Compound	Symmetry	Case	Functional	Remark	Result
FeIn₃	P4₂/mnm	-	HSE06	doubtful: a missing or small moment may come from starting with too little spin, or none	incompressibility 88 GPa
Ta₃ZrTi₂N₆	P4/mmm	-	PET-OMat-S (machine-learned potential)	-	E_f -1.36 eV/atom
Hf₃MoSi₂	Cmmm	-	PET-OMAD-S (machine-learned potential)	-	Hill shear modulus 55.89 GPa; Young's modulus E in the Hill approximation 149.2 GPa; ν_VRH 0.334; aggregate compressional wave velocity VP 4.502 km/s; polycrystalline transverse sound velocity 2.246 km/s; Debye temperature (elastic) 290.8 K
LuSc₂S₃	P3̄m1	-	PBEsol	-	E_f -2.00 eV/atom
Al2InB2As5	Cm	-	MS0	-	V/N 19.8 Å³/atom
Cd₅S₂SeTe₂	R3m	-	rMS-RPBEl	-	hole effective mass (harmonic mean over directions) 0.212 m_e
K₄InI₃Br₂	C2/m	-	r²SCAN+D4	without LO-TO splitting	highest phonon wavenumber at q = 0 (without LO–TO splitting) 129 cm^-1
ZrZn₂Ga	I4/mmm	-	PBEsol	without LO-TO splitting	highest phonon wavenumber at q = 0 (without LO–TO splitting) 228 cm^-1
SrHN	Cmcm	-	PBEsol	-	hole effective mass (harmonic mean over directions) 0.519 m_e
Rb₂Pb₂S₃	C2/m	-	PBEsol	-	incompressibility 15 GPa
PbCd₃S₄	Cm	(100) in-plane biaxial strain of +1%	GLLB-SC	-	theoretical band-gap energy 2.12 eV
Au5Al	P-62m	-	PBEsol	-	lowest ω_opt(Γ) (< 0 if imaginary) 57.00 cm^-1; phonon-limited basal-plane resistivity at 300 K 12.06 μΩ cm; phonon contribution to the c-axis resistivity at 300 K 7.267 μΩ cm; λe-ph 0.454; electronic MFP λe (T = 300 K) 10.62 nm
WV₃S₆Te₂	P3m1	-	r²SCAN+rVV10	-	V/N 19.6 Å³/atom
BaCaBeSb₂	Cmc2₁	(100) in-plane biaxial strain of -0.8%	r²SCAN	-	V/N 29.8 Å³/atom
RbTlPdF₃Br	Pm	-	r²SCAN	-	V/N 22.4 Å³/atom
Ga₂NP	P4̄m2	-	DSH	-	theoretical lowest direct band-gap energy E_dir 1.508 eV
Ca2La4Pd3Pt3	I4/mmm	-	mBEEF	doubtful: it includes the strain energy of another functional's geometry	ΔH_mix relative to CaLa₂Pd₃ (P4/mmm) and CaLa₂Pt₃ (P4/mmm) -10.29 meV/atom
In₃Ga₂AsSb₄	R3m	-	PET-OMAD-S (machine-learned potential)	without LO-TO splitting	highest phonon wavenumber at q = 0 (without LO–TO splitting) 236 cm^-1
CsTlCu₂Br₃Cl	P1	-	r²SCAN	-	d_max from Cl to its first coordination shell 2.124 angstrom
TaRu3Al2	Cmmm	-	rev-vdW-DF2	-	V/N 14.3 Å³/atom
Al₃VO₄Cl₄	Fmm2	fixed Sc₃VO₄Cl₄ cell	LDA+U	-	net magnetic moment μ 0.17 Bohr magnetons per atom
Ga₆P₂As₃Sb	Pmm2	-	r²SCAN	without LO-TO splitting	highest phonon wavenumber at q = 0 (without LO–TO splitting) 368 cm^-1
Fe₅Rh	C2/m	-	r²SCAN	-	net magnetic moment μ 2.46 Bohr magnetons per atom
Cd4Bi6O13	Amm2	-	MACE-MPA-0 (machine-learned potential)	-	E_f -1.26 eV/atom
Y₂ScInN₄	Cmmm	at 8 GPa	DD-RSH-CAM	-	theoretical lowest direct band-gap energy E_dir 2.044 eV
VTa₂Mo	P4/mmm	-	PET-MAD-S 1.6 (machine-learned potential)	-	V/N 16.4 Å³/atom
Lu₂O₂S	P3̄m1	-	r²SCAN	-	E_f -3.48 eV/atom
RhCd2Zn3	P4/mmm	-	PBEsol	-	average DOS within approximately ±0.4 eV of the Fermi level 0.329 states/eV per atom; Γ-point frequency of the computational cell's topmost phonon branch 220.8 cm^-1
SrNbSbO₆	Cm	-	optB86b-vdW	-	electron effective mass m* 0.72 m_e
Ba3Zn2As4	C2/m	-	r²SCAN	-	average distance from the As site to its first coordination shell 2.569 angstrom
V₂WGe₂Si₄	C222	-	HSE06	doubtful: it includes the strain energy of another functional's geometry	E_f -0.31 eV/atom
KNaCdS₂	P2/c	fixed KAgCdS₂ cell	r²SCAN	-	theoretical band-gap energy 1.93 eV